Task: estimate the ωB97M-V/SMD//B3LYP-D4 result for the aqueous cleavage of the Si-Cl bond of Si(OSiH3)3-Cl (a cluster model of SiO2 with leftover Cl) by F⁻ (3 further explicit waters, etchant at 1 mol/L, associative path) (remark: this method missed its lab check; rough, as its top isn't a saddle).
Answer: ΔE‡_elec(gas) contribution to ΔG‡ (25 °C) -43.4 kJ mol⁻¹, continuum solvation component of the Gibbs free energy barrier at 25 °C 13.6 kJ mol⁻¹, zero-point energy contribution to the Gibbs free energy of activation at 25 °C 11.4 kJ mol⁻¹, thermal enthalpy correction to ΔG‡ (excluding ZPE) at 25 °C -1.0 kJ mol⁻¹ and entropic component of the activation free energy (−TΔS, 25 °C) 62.8 kJ mol⁻¹

Task: estimate the r²SCAN+rVV10 result for SiMe3Cl adsorbed on fluorinated monoclinic ZrO2(-111), with 18.0 F per nm² (associative (non-dissociative) adsorption at 0.75 nm⁻²) (remark: the surface is metastable, as it has a lower form; a bond of the surface opens).
Answer: length of the shortest adsorbate-to-surface Cl-Zr bond 3.03 Å, maximum adsorption-induced Si–Cl bond length change 0.064 Å and maximum adsorption-induced Si–C bond length change -0.011 Å

Q: What does r2SCAN give for LaRu4B4 (P4_2/n) (crystal structure from r2SCAN)?
A: The resistivity–mean free path product for transport along a, constant-λ approximation is 21.3 ×10⁻¹⁶ Ω m², the ρ₀λ product along c (constant mean free path approximation) is 14.0 ×10⁻¹⁶ Ω m² and the ρλ (constant λ, from direction-averaged σ) is 18.2 ×10⁻¹⁶ Ω m².

Task: estimate the r²SCAN (VASP) result for substitutional Ni solute on the Al site at a coherent (111) twin boundary in Al (Fm-3m).
Answer: Bader charge of Ni at the site nearest the fault plane -1.1 e, minimum Ni–Al separation for the site nearest the fault plane 2.747 Å, off-site shift Δr(Ni) at the site closest to the fault 0.00 Å, Bader charge of Ni far from the fault -1.0 e, smallest nickel–aluminum separation well away from the fault 2.737 Å and Ni off-site displacement (far from the fault plane) 0.00 Å

Task: estimate the r²SCAN+rVV10 result for the reaction CH3* + H* → CH4(g) (recombinative desorption) at two neighbouring atoms of a step's edge (Si-CH3 and Si-H) on H-covered Si(001)-(2×1) with unrebonded SB step edges, apart from the reacting sites (in-plane supercell area 4.73 nm²) (remark: a state with two lone dangling bonds may have a lower, spin-polarized form; its electronic state is in doubt).
Answer: ZPE correction to the reaction energy, with separated products as the final state 0.00 eV

Task: estimate the r²SCAN-D4/SMD//B3LYP-D4 result for the aqueous cleavage of the Si-Si bond of SiH(GeH3)(SiH3)-SiH3 (a cluster model of SiGe) by HF (3 further explicit waters, etchant at 1 mol/L, associative path) (remark: this method missed its lab check).
Answer: ΔG‡ at 25 °C (maximum rise in G from the reactants or any prior minimum) 122.2 kJ mol⁻¹ and log10 of the per-bond transition state theory rate in s⁻¹ at 25 °C in 1 M etchant -8.6

Task: estimate the r2SCAN result for a Ga atom (bonded to 4 O; 2.41 Å from the defect) at interstitial H (charge -1; as a hydroxyl; nearest metals Ga at 2.4 Å, In at 2.6 Å, Ga at 2.9 Å, Ga at 3.0 Å and Ga at 3.1 Å) in amorphous In-Ga oxide (In:Ga = 1:1) (remark: not checked against measurements; a learned potential made the glass; metals trap two of the electrons, and in HSE06 such forms are almost never as stable as charge +1; includes a lasting rearrangement of the glass; without the cell's charged background, about 0.2 eV higher per unit of positive charge; with the core hole its sign may differ).
Answer: Ga 1s XPS binding energy shift (initial-state approximation) referenced to the mean of all Ga sites in the defect-free film 0.04 eV and Ga 1s binding energy shift in the initial-state approximation, relative to the same atom without the defect -0.19 eV

Task: estimate the harmonic transition-state theory on r²SCAN+rVV10//rev-vdW-DF2 result for decomposition of adsorbed CHCCCHCHC to adsorbed CCHCHC and adsorbed CHC on the Ir(211) surface (remark: the same calculation in rev-vdW-DF2 missed its lab check on barriers).
Answer: log10(k1/s⁻¹), forward step, T = 200 °C 1.9, log10(k1/s⁻¹), forward step, T = 300 °C 3.9, log10(k1/s⁻¹), forward step, T = 400 °C 5.3 and log10 kb (s⁻¹ per site, unit coverages) at 300 °C -1.6

Task: estimate the r²SCAN+rVV10 result for a single Au adatom on bare β-Si3N4(0001) (remark: this method missed its lab check on barriers; the surface is metastable, as it has a lower form).
Answer: hopping barrier along the easiest diffusion direction 1.615 eV

Q: What does ωB97M-V/C-PCM//B3LYP-D4 give for the rupture by HF in an aqueous medium of the silicon-silicon bond in the SiH2(OH)-Si(GeH3)3 cluster used to model SiGe (explicit solvation by 3 further H2O, 1 mol dm⁻³ etchant, by an associative mechanism) (remark: this method missed its lab check)?
A: The ΔGRC relative to isolated reactants (T = 25 °C) is 27.9 kJ mol⁻¹, the ΔG(separated reactants → TS1) for Si-F formation with 2 H transfers at 25 °C is 68.9 kJ mol⁻¹, the free energy of intermediate 1 (adduct) at 25 °C with respect to the separated reactants is 60.4 kJ mol⁻¹, the G_rel of the second TS (Si–Si bond rupture, 25 °C, zero at the isolated reactants) is 72.8 kJ mol⁻¹, the relative free energy of the bond-cleaved second intermediate bearing a new group on its center (25 °C, sum of isolated reactants set to zero) is 65.3 kJ mol⁻¹ and the G_rel of the 3rd TS (2 H transfers, T = 25 °C, separated reactants as reference) is 67.1 kJ mol⁻¹.

Q: What does r2SCAN give for an O vacancy plus added H and F near the interface between amorphous Al2O3 and the amorphous InGaZnO4 beneath it (distance from interface 1 into the amorphous Al2O3: 1.2 Å) (remark: one site in one model; includes a wider rearrangement of the stack; a lower structure may be missing; not checked against measurements)?
A: The binding energy (positive if bound) relative to a free H atom and a free F atom (charge +2 before and after) is 7.35 eV, the binding energy (positive if bound) relative to a free H atom and a free F atom (Fermi level at the VBM of amorphous InGaZnO4) is 7.35 eV, the binding energy (positive if bound) relative to a free H atom and a free F atom (Fermi level at mid-gap of amorphous InGaZnO4) is 7.35 eV and the binding energy (positive if bound) relative to a free H atom and a free F atom (Fermi level at the CBM of amorphous InGaZnO4) is 7.35 eV.

Q: What does transition-state theory on HSE06-D3(BJ)//r²SCAN+rVV10 give for MoO2Cl2 adsorbed on a full inhibitor layer of butylamine (bound by BuNH2 + OH* → C4H10N* + H2O; 3.6 per nm²) on amorphous Al2O3 with 7.2 OH per nm² (1.11 nm² cell) (remark: not checked against measurements; one patch of a glass that a learned potential made; the slab has a lower form; with estimated vibrations)?
A: The Arrhenius activation energy of molecular desorption at 400 °C is 1.11 eV, the 250 °C rate constant for desorption as the intact molecule, as log10(k/s⁻¹) is 7.0, the 400 °C rate constant for desorption as the intact molecule, as log10(k/s⁻¹) is 9.4 and the 550 °C rate constant for desorption as the intact molecule, as log10(k/s⁻¹) is 10.9.